Q: What does HSE06 on r²SCAN geometries give for an O atom (bonded to 2 In and 1 Ga; 3.00 Å from the defect) at interstitial H (charge -1; as H on metal; nearest metals Ga at 1.6 Å, In at 2.5 Å, In at 2.8 Å, In at 3.0 Å and Ga at 3.2 Å) in amorphous ternary oxide containing indium and gallium in a mole ratio of 2 to 1 (remark: such values missed their lab check; a learned potential made the glass; usually not the lowest form at this charge)?
A: The quadrupole coupling C_Q of ¹⁷O is 4.83 MHz.

Task: estimate the DD-PBE0 on HSE06 geometries result for vanadium (V, which isn't a vacancy) on Ge's site in rutile GeO2 (space group P42/mnm) (charge 0, spin 1/2, about D2h symmetry, nucleus: Ge with 6 O at 1.88 to 1.91 Å, 3.43 Å from the atom with the most spin, mean of 4 alike).
Answer: quadrupole coupling eQVzz/h of ⁷³Ge 16.3 MHz and net spin on the atom (in its Voronoi cell) 0.003 electrons

Q: What does DFT-PBEsol give for the H-Ti pair (Hᵢ–Ti_Mo) in 2H-MoS₂ (space group P6₃/mmc) (2H polytype, at the measured lattice, charge -1, Cs symmetry, local vibrational mode: the highest of 3, mainly a stretch of S-H) (remark: the structure may be metastable in r2SCAN)?
A: The harmonic wavenumber is 2359 cm-1.

Q: What does ωB97M-V//ωB97X-D3(BJ) give for MoI₄ + SiCl₄ → MoClI₃ + SiCl₃I (gas-phase ligand exchange) (remark: not checked against measurements)?
A: The reaction enthalpy at 298 K is 25.5 kJ/mol, the Gibbs energy of reaction at 100 °C and 1 bar is 14.3 kJ/mol, the Gibbs energy of reaction at 200 °C and 1 bar is 11.2 kJ/mol, the Gibbs energy of reaction at 300 °C and 1 bar is 8.2 kJ/mol and the Gibbs energy of reaction at 400 °C and 1 bar is 5.1 kJ/mol.

Q: What does B3LYP-D4/C-PCM give for the first transition state for hydrolysis of the Si-O bond of the SiO₂ cluster model Si(OH)₂F-OSi(OH)₃ in aqueous solution (no further explicit waters, etchant at 1 mol/L, associative path; at this point: Si-O forms)?
A: The Si-O distance (bond to the leaving group) is 1.631 Å, the magnitude of the imaginary frequency is 150 cm-1, the Si-O distance (forming bond) is 2.265 Å and the angle between the forming bond and the bond to the leaving group is 85 degrees.

Task: estimate the LAK ΔSCF on r²SCAN geometries result for a Zn atom (with a share of the trapped electrons; neighbours O at 1.96 and 2.06 Å; nearest metal Zn at 2.51 Å; 1.87 Å from the defect) at an O vacancy with one H 2.1 Å away (charge -1; as H on metal; the missing O was bonded to 1 In and 3 Zn; the metals nearest to the vacant site are Zn at 1.6 Å, Zn at 1.9 Å, In at 2.0 Å, Zn at 2.7 Å and Zn at 3.3 Å) in amorphous In-Ga-Zn oxide (In:Ga:Zn = 3:1:1) (remark: not checked against measurements; a learned potential made the glass; it may ionize in a larger cell; metals trap two of the electrons, and in HSE06 such forms are almost never as stable as charge +1; without the cell's charged background, about 0.2 eV higher per unit of positive charge).
Answer: core-level Zn 2p binding-energy shift (relative to its element's mean in the defect-free film) 0.23 eV

Task: estimate the r²SCAN+rVV10 on rescaled PBEsol geometries result for the step edge parallel to [0-11] (vicinal tilt toward (100)) between (211) terraces of W (space group Im-3m) (vicinal model: unreconstructed (311), single-height steps, terrace width = 7.3 Å) (remark: this method missed its lab check; depends on the convention for the terraces' area, here their perpendicular projection).
Answer: step formation energy per period 682 meV and step formation energy per length 152.3 meV/Å

Task: estimate the r²SCAN (VASP) result for substitutional Mn solute on the Ga site at a coherent (111) twin boundary in GaAs (space group F-43m) (rotational twin, defect charge q = -1).
Answer: magnetic moment of Mn (on the site nearest the fault plane) 4.22 μB and magnetic moment of Mn (far from the fault) 4.22 μB